formula	symmetry	method	intrinsic London penetration depth [nm]	ξ_clean (r²SCAN, incl. spin-orbit coupling correction, if any) [nm]	λ × mean-squared phonon energy from r2SCAN (SOC correction included, if any) [meV²]	r2SCAN logarithmically averaged phonon energy ħω_log, with the spin-orbit coupling correction if any [meV]
Ga5Zr4	I4/mmm	r2SCAN	65	744	141	15.3
CInV2	P63/mmc	r2SCAN	62	3221	519	29.9